Relaxed structures from a DFT study of the reaction O-H* + (O)2BCl* → (O)3B* + HCl (later ligand exchange; following O-H* + BCl3 → O-BCl2* + HCl and then O-H* + O-BCl2* → (O)2BCl* + HCl; the grafted B is bonded to two O and one OH of the surface) on hydroxylated α-Al2O3(0001), with 15.3 bridging OH per nm²

They can include metastable forms and reference structures, such as a clean host or a free molecule. Learned potentials proposed many of the starting structures, and made any amorphous part.

A slab (Al49BH18O84), relaxed in r2SCAN+rVV10 with the first 35 atoms held:
152
Lattice="12.5758 0 0 -6.2879 10.891 0 0 0 22.5" pbc="T T F"
Al 0.001 0 6
Al 8.085 1.556 6
Al 3.594 3.112 6
Al -0.897 4.668 6
Al 7.187 6.224 6
Al 2.696 7.78 6
Al -1.796 9.335 6
O 11.002 0.59 6.137
O 1.299 1.069 6.137
O 3.871 1.453 6.137
O 6.511 2.146 6.137
O 9.383 2.625 6.137
O -0.621 3.009 6.137
O 2.019 3.702 6.137
O 4.892 4.181 6.137
O 7.464 4.565 6.137
O -2.472 5.258 6.137
O 0.401 5.737 6.137
O 2.972 6.121 6.137
O 5.612 6.814 6.137
O -4.091 7.293 6.137
O -1.519 7.677 6.137
O 1.121 8.369 6.137
O 3.994 8.848 6.137
O 6.565 9.233 6.137
O -3.37 9.925 6.137
O -0.498 10.404 6.137
O 2.074 10.788 6.137
Al 5.39 1.038 7.002
Al 0.899 2.594 7.002
Al 8.984 4.149 7.002
Al 4.492 5.705 7.002
Al 0.001 7.261 7.002
Al -4.49 8.817 7.002
Al 3.594 10.373 7.002
Al 2.696 0.52 7.283
Al 10.779 2.075 7.285
Al 6.29 3.63 7.286
Al 1.798 5.184 7.277
Al -2.696 6.743 7.277
Al 5.39 8.299 7.283
Al 0.9 9.857 7.278
O 4.279 0.063 8.285
O 6.791 0.557 8.287
O 9.598 0.937 8.284
O -0.216 1.622 8.284
O 2.301 2.112 8.278
O 5.11 2.487 8.282
O 7.869 3.18 8.287
O 10.381 3.675 8.287
O 0.618 4.038 8.271
O 3.377 4.732 8.288
O 5.89 5.227 8.282
O 8.702 5.603 8.286
O -1.114 6.282 8.265
O 1.403 6.783 8.263
O 4.205 7.154 8.286
O 6.965 7.846 8.285
O -3.101 8.34 8.27
O -0.289 8.713 8.263
O 2.485 9.407 8.271
O 4.993 9.896 8.283
O -4.778 10.268 8.283
Al -0.888 4.661 9.148
Al 2.695 7.79 9.143
Al -1.805 9.329 9.144
Al -0.001 0.002 9.154
Al 8.089 1.561 9.171
Al 3.599 3.102 9.158
Al 7.184 6.222 9.156
Al 5.397 1.03 9.623
Al 0.898 2.59 9.614
Al 8.985 4.156 9.625
Al 4.484 5.701 9.619
Al -0.004 7.259 9.556
Al -4.5 8.826 9.615
Al 3.596 10.38 9.613
O 0.219 5.62 10.408
O -1.539 7.888 10.402
O 1.308 8.27 10.4
O 8.369 0.11 10.474
O 11.184 0.489 10.481
O 1.125 0.959 10.466
O 3.88 1.672 10.471
O 6.699 2.019 10.485
O 9.194 2.528 10.48
O -0.618 3.246 10.468
O 2.204 3.582 10.468
O 4.71 4.076 10.475
O 7.469 4.797 10.475
O -2.278 5.17 10.493
O 2.946 6.339 10.48
O 5.788 6.699 10.477
O 8.291 7.198 10.47
O 3.8 8.739 10.469
O 6.553 9.459 10.479
O -3.179 9.806 10.471
O -0.672 10.274 10.481
Al 2.722 0.506 11.398
Al 10.779 2.116 11.41
Al 6.302 3.625 11.402
Al 1.77 5.174 11.375
Al -2.691 6.77 11.366
Al 5.368 8.292 11.387
Al 0.918 9.823 11.377
Al -0.007 0.041 11.715
Al 3.571 3.151 11.735
Al -0.899 4.723 11.731
Al 7.175 6.254 11.733
Al 2.628 7.748 11.718
Al -1.772 9.327 11.721
Al 8.071 1.533 11.764
O -1.085 6.382 12.547
O 1.291 6.764 12.521
O -0.23 8.637 12.515
O 6.927 0.363 12.601
O 9.625 1.242 12.643
O -0.408 1.561 12.615
O 2.47 1.987 12.615
O 5.108 2.675 12.584
O 7.655 3.075 12.632
O -2.04 3.633 12.607
O 0.628 4.23 12.573
O 3.126 4.693 12.607
O 6.066 5.119 12.626
O 8.747 5.813 12.581
B -0.004 7.267 12.554
O 4.171 7.315 12.567
O 6.736 7.785 12.628
O -2.921 8.223 12.597
O 2.271 9.274 12.613
H 3.107 9.756 12.585
O 5.089 9.829 12.621
O -4.771 10.43 12.579
O -2.181 10.838 12.63
H 4.856 0.565 12.668
H 0.337 2.181 12.666
H 8.436 3.651 12.683
H 3.862 5.323 12.664
H 7.472 8.421 12.651
H 10.043 0.443 12.969
H 0.848 4.584 13.438
H -2.54 7.981 13.445
H 7.216 0.046 13.46
H 2.857 1.724 13.454
H 5.284 2.919 13.492
H -1.779 3.266 13.454
H 6.456 4.825 13.453
H 8.862 6.097 13.488
H 4.301 7.494 13.498
H 5.457 9.532 13.458
H -4.612 10.705 13.482

A slab (Al49BH18O84), relaxed in r2SCAN+rVV10 with the first 35 atoms held:
152
Lattice="12.5758 0 0 -6.2879 10.891 0 0 0 22.5" pbc="T T F"
Al 0.001 0 6
Al 8.085 1.556 6
Al 3.594 3.112 6
Al -0.897 4.668 6
Al 7.187 6.224 6
Al 2.696 7.78 6
Al -1.796 9.335 6
O 11.002 0.59 6.137
O 1.299 1.069 6.137
O 3.871 1.453 6.137
O 6.511 2.146 6.137
O 9.383 2.625 6.137
O -0.621 3.009 6.137
O 2.019 3.702 6.137
O 4.892 4.181 6.137
O 7.464 4.565 6.137
O -2.472 5.258 6.137
O 0.401 5.737 6.137
O 2.972 6.121 6.137
O 5.612 6.814 6.137
O -4.091 7.293 6.137
O -1.519 7.677 6.137
O 1.121 8.369 6.137
O 3.994 8.848 6.137
O 6.565 9.233 6.137
O -3.37 9.925 6.137
O -0.498 10.404 6.137
O 2.074 10.788 6.137
Al 5.39 1.038 7.002
Al 0.899 2.594 7.002
Al 8.984 4.149 7.002
Al 4.492 5.705 7.002
Al 0.001 7.261 7.002
Al -4.49 8.817 7.002
Al 3.594 10.373 7.002
Al 2.695 0.52 7.283
Al 10.78 2.074 7.285
Al 6.29 3.631 7.285
Al 1.798 5.184 7.278
Al -2.696 6.742 7.277
Al 5.391 8.299 7.283
Al 0.9 9.857 7.277
O 4.278 0.064 8.286
O 6.789 0.557 8.285
O 9.598 0.935 8.283
O -0.215 1.621 8.284
O 2.302 2.114 8.278
O 5.108 2.489 8.281
O 7.869 3.18 8.284
O 10.382 3.675 8.286
O 0.618 4.038 8.272
O 3.376 4.736 8.289
O 5.89 5.228 8.282
O 8.703 5.602 8.287
O -1.114 6.282 8.267
O 1.403 6.784 8.265
O 4.205 7.156 8.288
O 6.966 7.844 8.283
O -3.099 8.339 8.27
O -0.29 8.713 8.264
O 2.484 9.405 8.27
O 4.992 9.893 8.283
O -4.776 10.267 8.281
Al 2.694 7.79 9.14
Al -1.806 9.329 9.144
Al 0.001 0 9.157
Al 8.088 1.561 9.163
Al 3.598 3.107 9.158
Al -0.887 4.658 9.151
Al 7.185 6.223 9.156
Al 5.394 1.036 9.618
Al 0.896 2.588 9.617
Al 8.986 4.152 9.624
Al 4.486 5.707 9.622
Al -0.004 7.257 9.556
Al -4.499 8.824 9.614
Al 3.598 10.379 9.618
O 0.219 5.621 10.413
O -1.536 7.888 10.409
O 1.306 8.278 10.403
O 8.359 0.106 10.463
O 11.191 0.483 10.473
O 1.13 0.959 10.465
O 3.881 1.676 10.471
O 6.698 2.025 10.476
O 9.196 2.524 10.474
O -0.62 3.24 10.473
O 2.203 3.586 10.469
O 4.709 4.081 10.475
O 7.469 4.795 10.474
O -2.278 5.163 10.497
O 2.946 6.347 10.484
O 5.788 6.704 10.482
O 8.295 7.194 10.467
O 3.79 8.744 10.481
O 6.561 9.455 10.471
O -3.176 9.805 10.469
O -0.677 10.275 10.48
Al 2.723 0.51 11.396
Al 10.776 2.083 11.425
Al 6.302 3.625 11.401
Al 1.77 5.181 11.378
Al -2.691 6.763 11.364
Al 5.374 8.303 11.409
Al 0.908 9.836 11.352
Al 0.002 0.033 11.721
Al 8.078 1.542 11.747
Al 3.569 3.158 11.734
Al -0.907 4.7 11.734
Al 7.177 6.25 11.731
Al 2.651 7.776 11.709
Al -1.783 9.326 11.723
O -1.086 6.37 12.547
O 1.294 6.783 12.532
O -0.248 8.634 12.542
O 6.9 0.385 12.573
O 9.614 1.162 12.616
O -0.397 1.554 12.616
O 2.472 1.992 12.614
O 5.106 2.681 12.588
O 7.659 3.071 12.633
O -2.046 3.597 12.615
O 0.627 4.235 12.575
O 3.124 4.699 12.609
O 6.071 5.114 12.626
O 8.752 5.802 12.579
B -0.012 7.259 12.555
O 4.169 7.311 12.582
O 6.749 7.768 12.637
O -2.925 8.216 12.599
O 2.263 9.303 12.616
O 5.135 9.809 12.6
O -4.751 10.431 12.573
O -2.178 10.841 12.63
H 9.844 0.226 12.717
H 4.861 0.568 12.652
H 0.348 2.176 12.653
H 8.437 3.65 12.685
H 3.854 5.337 12.671
H 7.48 8.409 12.662
H 0.845 4.579 13.444
H -2.54 7.973 13.444
H 1.789 9.09 13.424
H 7.141 0.196 13.481
H 2.86 1.727 13.451
H 5.27 2.956 13.489
H -1.771 3.227 13.458
H 6.467 4.824 13.451
H 8.857 6.099 13.483
H 4.312 7.548 13.498
H 5.455 9.564 13.47
H -4.598 10.703 13.478

A slab (Al49BH18O84), relaxed in r2SCAN+rVV10 with the first 35 atoms held:
152
Lattice="12.5758 0 0 -6.2879 10.891 0 0 0 22.5" pbc="T T F"
Al 0.001 0 6
Al 8.085 1.556 6
Al 3.594 3.112 6
Al -0.897 4.668 6
Al 7.187 6.224 6
Al 2.696 7.78 6
Al -1.796 9.335 6
O 11.002 0.59 6.137
O 1.299 1.069 6.137
O 3.871 1.453 6.137
O 6.511 2.146 6.137
O 9.383 2.625 6.137
O -0.621 3.009 6.137
O 2.019 3.702 6.137
O 4.892 4.181 6.137
O 7.464 4.565 6.137
O -2.472 5.258 6.137
O 0.401 5.737 6.137
O 2.972 6.121 6.137
O 5.612 6.814 6.137
O -4.091 7.293 6.137
O -1.519 7.677 6.137
O 1.121 8.369 6.137
O 3.994 8.848 6.137
O 6.565 9.233 6.137
O -3.37 9.925 6.137
O -0.498 10.404 6.137
O 2.074 10.788 6.137
Al 5.39 1.038 7.002
Al 0.899 2.594 7.002
Al 8.984 4.149 7.002
Al 4.492 5.705 7.002
Al 0.001 7.261 7.002
Al -4.49 8.817 7.002
Al 3.594 10.373 7.002
Al 2.695 0.52 7.283
Al 10.78 2.074 7.284
Al 6.289 3.63 7.286
Al 1.798 5.185 7.278
Al -2.696 6.743 7.277
Al 5.39 8.299 7.284
Al 0.9 9.856 7.278
O 4.278 0.065 8.285
O 6.788 0.558 8.286
O 9.599 0.937 8.282
O -0.216 1.621 8.285
O 2.3 2.112 8.28
O 5.108 2.488 8.283
O 7.869 3.179 8.287
O 10.382 3.674 8.288
O 0.617 4.037 8.271
O 3.376 4.734 8.288
O 5.89 5.226 8.282
O 8.702 5.601 8.287
O -1.115 6.282 8.265
O 1.403 6.784 8.264
O 4.205 7.153 8.285
O 6.966 7.844 8.283
O -3.1 8.339 8.269
O -0.29 8.714 8.262
O 2.484 9.407 8.272
O 4.993 9.896 8.281
O -4.776 10.268 8.282
Al -0.887 4.661 9.146
Al 2.696 7.79 9.148
Al -1.805 9.33 9.144
Al 8.089 1.558 9.162
Al 3.597 3.106 9.159
Al 7.183 6.222 9.155
Al -6.287 10.89 9.159
Al 5.39 1.032 9.621
Al 0.898 2.587 9.617
Al 8.985 4.153 9.622
Al 4.482 5.706 9.621
Al -0.002 7.262 9.556
Al -4.499 8.824 9.614
Al 3.596 10.375 9.616
O 0.217 5.62 10.407
O -1.539 7.888 10.401
O 1.308 8.278 10.401
O 8.363 0.123 10.467
O 11.186 0.483 10.476
O 1.118 0.96 10.475
O 3.875 1.675 10.473
O 6.692 2.028 10.484
O 9.196 2.527 10.481
O -0.62 3.239 10.473
O 2.199 3.587 10.469
O 4.704 4.08 10.476
O 7.47 4.79 10.477
O -2.279 5.163 10.497
O 2.948 6.347 10.483
O 5.792 6.696 10.479
O 8.296 7.192 10.467
O 3.805 8.738 10.466
O 6.559 9.453 10.471
O -3.179 9.806 10.47
O -0.676 10.278 10.479
Al 2.715 0.507 11.399
Al 10.779 2.088 11.4
Al 6.289 3.631 11.403
Al 1.771 5.189 11.376
Al -2.687 6.768 11.363
Al 5.377 8.287 11.4
Al 0.914 9.829 11.376
Al 12.555 0.02 11.729
Al 8.046 1.547 11.745
Al 3.561 3.157 11.736
Al -0.902 4.718 11.724
Al 7.184 6.244 11.729
Al 2.642 7.782 11.727
Al -1.777 9.329 11.72
O -1.082 6.381 12.544
O 1.295 6.782 12.52
O -0.238 8.641 12.516
O 6.904 0.378 12.594
O 9.603 1.117 12.577
O -0.425 1.546 12.635
O 2.462 1.991 12.617
O 5.1 2.681 12.587
O 7.654 3.074 12.647
O -2.021 3.603 12.637
O 0.623 4.239 12.579
O 3.12 4.698 12.609
O 6.068 5.116 12.624
O 8.759 5.797 12.579
B -0.003 7.272 12.553
O 4.169 7.304 12.577
O 6.758 7.759 12.634
O -2.921 8.218 12.598
O 2.275 9.315 12.601
O 5.134 9.774 12.609
H 3.036 9.918 12.619
O -4.764 10.431 12.576
O -2.186 10.839 12.631
H 4.855 0.562 12.668
H 0.332 2.156 12.668
H 8.422 3.668 12.68
H 3.847 5.34 12.671
H 7.488 8.401 12.653
H 7.199 0.038 13.442
H -1.605 3.294 13.446
H 0.847 4.611 13.435
H -2.53 7.976 13.441
H 9.763 1.337 13.494
H 2.851 1.726 13.454
H 5.266 2.939 13.493
H 6.45 4.83 13.456
H 8.86 6.105 13.48
H 4.29 7.537 13.498
H 5.495 9.496 13.454
H -4.598 10.685 13.483

A slab (Al49BH18O84), relaxed in r2SCAN+rVV10 with the first 35 atoms held:
152
Lattice="12.5758 0 0 -6.2879 10.891 0 0 0 22.5" pbc="T T F"
Al 0.001 0 6
Al 8.085 1.556 6
Al 3.594 3.112 6
Al -0.897 4.668 6
Al 7.187 6.224 6
Al 2.696 7.78 6
Al -1.796 9.335 6
O 11.002 0.59 6.137
O 1.299 1.069 6.137
O 3.871 1.453 6.137
O 6.511 2.146 6.137
O 9.383 2.625 6.137
O -0.621 3.009 6.137
O 2.019 3.702 6.137
O 4.892 4.181 6.137
O 7.464 4.565 6.137
O -2.472 5.258 6.137
O 0.401 5.737 6.137
O 2.972 6.121 6.137
O 5.612 6.814 6.137
O -4.091 7.293 6.137
O -1.519 7.677 6.137
O 1.121 8.369 6.137
O 3.994 8.848 6.137
O 6.565 9.233 6.137
O -3.37 9.925 6.137
O -0.498 10.404 6.137
O 2.074 10.788 6.137
Al 5.39 1.038 7.002
Al 0.899 2.594 7.002
Al 8.984 4.149 7.002
Al 4.492 5.705 7.002
Al 0.001 7.261 7.002
Al -4.49 8.817 7.002
Al 3.594 10.373 7.002
Al 2.695 0.52 7.283
Al 10.78 2.074 7.284
Al 6.289 3.63 7.285
Al 1.799 5.185 7.278
Al -2.696 6.743 7.277
Al 5.39 8.299 7.283
Al 0.9 9.856 7.277
O 4.278 0.065 8.285
O 6.789 0.558 8.286
O 9.599 0.937 8.282
O -0.215 1.621 8.285
O 2.3 2.112 8.28
O 5.108 2.489 8.282
O 7.869 3.178 8.287
O 10.382 3.674 8.288
O 0.617 4.038 8.271
O 3.376 4.734 8.288
O 5.89 5.226 8.282
O 8.703 5.601 8.287
O -1.115 6.282 8.265
O 1.403 6.785 8.264
O 4.206 7.153 8.285
O 6.967 7.844 8.283
O -3.1 8.339 8.269
O -0.29 8.714 8.263
O 2.484 9.407 8.272
O 4.994 9.896 8.281
O -4.776 10.268 8.282
Al -0.886 4.661 9.145
Al 2.697 7.79 9.148
Al -1.805 9.33 9.144
Al 8.089 1.558 9.162
Al 3.597 3.106 9.159
Al 7.183 6.222 9.155
Al -6.287 10.89 9.159
Al 5.39 1.033 9.621
Al 0.898 2.587 9.617
Al 8.986 4.154 9.622
Al 4.482 5.706 9.62
Al -0.001 7.262 9.556
Al -4.498 8.824 9.614
Al 3.596 10.375 9.616
O 0.217 5.62 10.407
O -1.538 7.888 10.401
O 1.308 8.278 10.401
O 8.364 0.123 10.467
O 11.187 0.484 10.475
O 1.118 0.96 10.475
O 3.875 1.675 10.473
O 6.692 2.029 10.484
O 9.196 2.527 10.482
O -0.619 3.239 10.473
O 2.2 3.587 10.469
O 4.704 4.08 10.476
O 7.47 4.79 10.477
O -2.278 5.163 10.497
O 2.948 6.348 10.483
O 5.793 6.697 10.478
O 8.297 7.192 10.467
O 3.805 8.738 10.466
O 6.56 9.454 10.471
O -3.178 9.806 10.47
O -0.675 10.278 10.479
Al 2.715 0.508 11.399
Al 10.78 2.088 11.4
Al 6.29 3.631 11.403
Al 1.772 5.189 11.376
Al -2.686 6.768 11.364
Al 5.377 8.288 11.4
Al 0.914 9.83 11.376
Al 12.556 0.021 11.73
Al 8.046 1.548 11.745
Al 3.561 3.157 11.736
Al -0.901 4.717 11.724
Al 7.185 6.245 11.729
Al 2.642 7.782 11.727
Al -1.777 9.329 11.72
O -1.082 6.381 12.544
O 1.295 6.782 12.52
O -0.238 8.641 12.517
O 6.904 0.378 12.594
O 9.604 1.117 12.576
O -0.424 1.546 12.635
O 2.462 1.992 12.617
O 5.101 2.681 12.585
O 7.654 3.075 12.647
O -2.02 3.603 12.636
O 0.624 4.24 12.579
O 3.121 4.699 12.609
O 6.068 5.117 12.622
O 8.759 5.796 12.579
B -0.003 7.273 12.553
O 4.169 7.304 12.577
O 6.758 7.76 12.634
O -2.921 8.218 12.599
O 2.275 9.315 12.601
O 5.134 9.774 12.61
H 3.036 9.919 12.618
O -4.763 10.431 12.575
O -2.185 10.84 12.631
H 4.856 0.562 12.667
H 0.332 2.156 12.669
H 8.422 3.669 12.68
H 3.848 5.34 12.671
H 7.489 8.401 12.653
H 7.199 0.038 13.443
H -1.607 3.295 13.447
H 0.848 4.614 13.434
H -2.528 7.974 13.44
H 9.766 1.331 13.494
H 2.847 1.727 13.455
H 5.272 2.927 13.493
H 6.442 4.833 13.459
H 8.861 6.101 13.481
H 4.289 7.539 13.497
H 5.496 9.495 13.453
H -4.595 10.681 13.484
